First-principles data

NaLiTe in Pnma, (010) surface, 4.6 Å film by DFT (LDA) → computed E_g (direct) 1.970 eV
monoclinic SnGeS2Se2 in Cm, nanosheet, layer count 2 by PBEsol+D3(BJ) (remark: doubtful: the gap is so narrow that the bands may be inverted) → harmonic average of the effective mass of holes over crystal directions 0.450 m0
monoclinic MnGeCl4 in C2/m by DFT (LDA) → highest spin magnetic moment among all atomic sites 4.308 μ_B, harmonic average of the effective mass of holes over crystal directions 1.186 m0
cubic intermetallic Co3Ni in Pm-3m, (111) facet, 8.0 Å thick by hybrid DFT (HSE06) (remark: doubtful: the cells may be in different spin or electronic states, so their differences needn't come from the stated change) → average DOS within approximately ±0.2 eV of the Fermi level 0.230 states/eV per atom, DOS spin polarization near E_F 7.74 %, highest spin magnetic moment among all atomic sites 2.188 μ_B
cubic palladium copper arsenide (Pd2CuAs) in Fm-3m, neutral antisite Pd on the As sublattice, 32-atom supercell, referenced to the pure elements by rev-vdW-DF2 (remark: doubtful: it includes the strain energy of another functional's geometry) → ΔE_f -0.03 eV
trigonal nickel hydride (Ni2H) in P-3m1, (10-11) facet, 9.6 Å thick by HSE12s (remark: doubtful) → E_vac − E_F 4.02 eV
cubic intermetallic WAl12 in Im-3, vanadium-on-W substitution, 1 in every 4 substituted by DFT (r2SCAN) (remark: doubtful) → ΔE_sub 0.03 eV
tetragonal Hf4GeSi in I422, (100) facet, 9.8 Å thick by DFT-PBEsol → E_vac − E_F 3.15 eV